Calculated properties

Task: estimate the r²SCAN+rVV10 result for the reaction Si-O + NH3 → Si-NH2 + H-O of one molecule with one Si-O bond in amorphous SiO2 of ordinary density, built by bond switching (at one 1.61 Å bond picked as typical, with the attacked Si bonded to 4 O, and the leaving O to 2 Si at an angle of 146° to the bond) (remark: this method missed its lab check on reaction energies; the glass is a bond-switching model; other bonds change too).
Answer: ΔG of reaction at 25 °C, 1 bar per gas 1.54 eV, ΔG of reaction at 400 °C, 1 bar per gas 2.17 eV and ΔG of reaction at 900 °C, 1 bar per gas 2.96 eV